Simulation summary

With HSE06 ΔSCF on r2SCAN geometries, we obtain for the nitrogen-fluorine pair (N(O)–F(O)) in cubic Y2O3 in No. 206 (charge 0, atom: N with 4 Y at 2.20 to 2.27 Å, part of the defect) (remark: such values missed their lab check) a N 1s binding energy minus that of nitrogen substituting for oxygen in charge state -1 of 0.42 eV.

With HSE06 ΔSCF on r2SCAN geometries, we obtain for the oxygen-magnesium pair (O(N)–Mg(B)) in c-BN (charge 0, atom: N with 3 B at 1.50 to 1.51 Å and 1 Mg at 1.82 Å, 1.8 Å from the defect) (remark: such values missed their lab check) a N 1s core-level shift relative to the perfect crystal of -1.45 eV.

Calculations on an N atom (in C8H22N2Si; bonded to 2 H, C and Si) of reacted SiH2(NHtBu)2 (turned into C8H23N2Si (with H from the slab, on Ru)) on Ru(0001) fully covered with fcc-site H (surface concentration Γ = 0.63 nm⁻²) with r2SCAN ΔSCF on r2SCAN+rVV10 geometries (remark: not checked against measurements; other products may be lower) yield a core-level N 1s binding-energy shift (relative to N bonded to H, C and Si in gaseous SiH2(NHtBu)2, after adding the adsorbate-free surface's work function) of 2.33 eV, an initial-state part of the N 1s shift (relative to N bonded to H, C and Si in gaseous SiH2(NHtBu)2, after adding the adsorbate-free surface's work function) of 4.29 eV and a final-state (screening) part of the N 1s shift (relative to N bonded to H, C and Si in gaseous SiH2(NHtBu)2, after adding the adsorbate-free surface's work function) of -1.96 eV.

With PBEsol ΔSCF on r2SCAN+rVV10 geometries, we obtain for an N atom (in C9H17N2Zr; bonded to 2 C and Zr) of the adsorbed product of the step O-H* + ZrCp(NMe2)3 → O-Zr(C5H5)(NMe2)2* + HNMe2 on hydroxylated monoclinic ZrO2(001), with 7.5 bridging OH per nm² (coverage 0.93 per nm²) (remark: not checked against measurements; the product may have lower forms) a core-electron binding-energy shift, N 1s, relative to N bonded to 2 C and Zr in ZrCp(NMe2)3 gas, averaged over 3 such sites of -0.55 eV.

Calculations on an N atom (bonded to 2 C and Hf; one of 2 alike) of intact adsorbed Hf(NMe2)4 on clean monoclinic HfO2(001) slab (surface concentration Γ = 0.95 nm⁻²) with HSE06 ΔSCF on r2SCAN+rVV10 geometries (remark: not checked against measurements; the surface is metastable, as it has a lower form; partly dissociated, with a bond stretched by over 18%; includes a rearrangement of the slab) yield a N 1s core-level shift with respect to N bound to 2 C and Hf in gas-phase Hf(NMe2)4 of -0.27 eV.

Calculations on an N atom (in H3N2; bonded to 2 H and N, and to W of the surface) of the adsorbed product of the step N2H4 → NHNH2* + H* (N2H4 dissociates at a bond to H) on p(2×1)-O/W(110) (0.5 ML, threefold hollow) (surface concentration Γ = 0.88 nm⁻²) with r2SCAN ΔSCF on r2SCAN+rVV10 geometries (remark: not checked against measurements; the product may have lower forms) yield an E_B(N 1s) + Φ(adsorbate-free surface) − E_B(N 1s, N bonded to 2 H and N in N2H4 gas) of -0.08 eV, a N 1s core-level shift in the initial-state approximation (referenced to N bonded to 2 H and N in gas-phase N2H4, with the pre-adsorption work function added) of 3.37 eV and a screening contribution to the N 1s binding energy shift with respect to N bound to 2 H and N in gaseous N2H4 (adsorbate-free surface work function added) of -3.45 eV.

With HSE06 ΔSCF on r2SCAN+rVV10 geometries, we obtain for an N atom (in C6H18N3Ti; bonded to 2 C and Ti, and to Al of the surface; one of 2 alike) of the adsorbed product of the step Ti(NMe2)4 → Ti(NMe2)3* + NMe2* on clean AlN(10-10) (surface concentration Γ = 1.08 nm⁻²) (remark: not checked against measurements; the product may have lower forms) a N 1s core-level shift with respect to N bound to 2 C and Ti in gaseous Ti(NMe2)4 of 0.63 eV.

Calculations on an N atom (in C12H33HfN4; bonded to H, 2 C and Hf) of reacted Hf(NEtMe)4 (turned into C12H33HfN4 (with H from the slab, on O)) on β-Si3N4 (0001) facet functionalized with OH at 6.0/nm² and NH at 6.0/nm² (surface concentration Γ = 0.67 nm⁻²) with r2SCAN ΔSCF on r2SCAN+rVV10 geometries (remark: not checked against measurements; the surface is metastable, as it has a lower form; other products may be lower) yield a N 1s core-level shift relative to N bonded to 2 C and one Hf in gas-phase Hf(NEtMe)4 of 2.76 eV, an initial-state contribution to the N 1s core-level shift relative to N bonded to 2 C and Hf in gas-phase Hf(NEtMe)4 of 3.09 eV and a contribution of final-state effects to the N 1s XPS shift relative to nitrogen bonded to 2 C and Hf in gaseous tetrakis(ethylmethylamido)hafnium of -0.33 eV.

With HSE06 ΔSCF on r2SCAN+rVV10 geometries, we obtain for an N atom (in C8H23N2Si; bonded to H, 2 C and Si; donating an H bond to O) of reacted SiH2(NEt2)2 (turned into C8H23N2Si (with H from the slab, on Ga and O)) on amorphous InGaZnO4 surface with OH at an areal density of 6.9 nm⁻² (surface concentration Γ = 0.43 nm⁻²) (remark: not checked against measurements; one small patch, and a learned potential made the glass; the surface is metastable, as it has a lower form; other products may be lower) a N 1s CLS relative to N bonded to 2 C and one Si in free bis(diethylamino)silane of 0.93 eV.

With HSE06 ΔSCF, we obtain for an N atom (bonded to 1 H at 1.01 Å and 2 Si at 1.76 to 1.77 Å; 2.4 Å from the defect's centre; 1.2 Å into the amorphous Si3N4 from the interface) at an N vacancy (charge -1; 2.2 Å into the amorphous Si3N4 from the interface) in a stack of Si3N4 on (111)-oriented Si (remark: atoms' shifts narrowly missed their lab check; one small model of the interface) a N 1s binding energy shift relative to the average inside the defect-free amorphous Si3N4 of 0.05 eV.

With HSE06 ΔSCF on r2SCAN+rVV10 geometries, we obtain for an N atom (in C8H21N2Sn; bonded to 2 C and Sn; accepting an H bond from O; one of 2 alike) of the adsorbed product of the step O-H* + Sn(tBu)(NMe2)3 → O-Sn(tBu)(NMe2)2* + HNMe2 on silanol-terminated SiO2 (α-cristobalite, (101) face) with 4.9 single ≡Si–OH sites per nm² (surface concentration Γ = 0.61 nm⁻²) (remark: not checked against measurements; the product may have lower forms) a core-level N 1s binding-energy shift (relative to N bonded to 2 C and Sn in gaseous Sn(tBu)(NMe2)3) of 1.01 eV.

Calculations on an N atom (bonded to 2 C and Hf, and to Mo of the surface; one of 2 alike) of intact adsorbed Hf(NEtMe)4 on p(2×1)-O/Mo(110) (0.5 ML, threefold hollow) (surface concentration Γ = 0.55 nm⁻²) with PBEsol ΔSCF on r2SCAN+rVV10 geometries (remark: not checked against measurements; at best metastable, as a reacted form is lower) yield a core-level N 1s binding-energy shift (relative to N bonded to 2 C and Hf in gaseous Hf(NEtMe)4, after adding the adsorbate-free surface's work function) of 0.08 eV.